Simulation summary

formula, space group, theory, remark, result
CsNiI₃, #194, GGA-PBE, -, maximum on-site magnetic moment 1.26 μB; saturation magnetization 0.00 T; energetic preference for ferromagnetism over the lowest-lying alternative ordering -14 meV per magnetic atom
GdOs₂CP, #63, r²SCAN, -, maximum on-site magnetic moment 6.97 μB; saturation magnetization 0.00 T; absolute value of the spin polarization at EF 0.0 %; energetic preference for ferromagnetism over the lowest-lying alternative ordering -7 meV per magnetic atom
KVO(PO4), Pna21, r²SCAN+U, the magnetic order is undecided, maximum on-site magnetic moment 0.77 μB; saturation magnetization 0.11 T
Cs₃CuCoO₅, #2, r²SCAN, -, maximum on-site magnetic moment 1.87 μB; saturation magnetization 0.00 T; energetic preference for ferromagnetism over the lowest-lying alternative ordering -2 meV per magnetic atom
AgF₄, #43, r²SCAN+rVV10, -, maximum on-site magnetic moment 0.32 μB; saturation magnetization 0.00 T; energetic preference for ferromagnetism over the lowest-lying alternative ordering -9.6 meV per magnetic atom
Mn4AsBr5, Cm, r²SCAN+U+rVV10, -, maximum on-site magnetic moment 4.38 μB; saturation magnetization 0.00 T; energetic preference for ferromagnetism over the lowest-lying alternative ordering -44 meV per magnetic atom
Ti₂Fe₂AlC₃, #194, r²SCAN, -, maximum on-site magnetic moment 1.41 μB; saturation magnetization 0.00 T; absolute value of the spin polarization at EF 0.0 %; energetic preference for ferromagnetism over the lowest-lying alternative ordering -106.1 meV per magnetic atom
Fe7Ni, Im-3m, r²SCAN, -, maximum on-site magnetic moment 2.88 μB; saturation magnetization 2.46 T; absolute value of the spin polarization at EF 15 %; energetic preference for ferromagnetism over the lowest-lying alternative ordering 170 meV per magnetic atom